Compound  Space group  Case  Method  Remark  Result
LaTa3O9  Pnma  lanthanum on the tantalum site, site 8d at 0.22 0.0 0.28, in the growth that favours it most  r2SCAN with HSE06 band edges  -  E_f(q = +2, EF = E_VBM) 2.26 eV; E_f(q = +1, EF = E_VBM) 3.71 eV; E_f(q = 0, EF = E_VBM) 5.18 eV; E_f(q = -2, EF = E_VBM) 6.90 eV
Ga5As3S3  Pmm2  arsenic monovacancy, site 1c at 0.5 0 0.26, in the growth that favours it most  r2SCAN with HSE06 band edges  further charges may be stable  E_f(q = +3, EF = E_VBM) 2.60 eV; E_f(q = +2, EF = E_VBM) 2.60 eV; E_f(q = +1, EF = E_VBM) 2.10 eV; E_f(q = 0, EF = E_VBM) 2.95 eV; E_f(q = -1, EF = E_VBM) 3.42 eV; E_f(q = -2, EF = E_VBM) 5.12 eV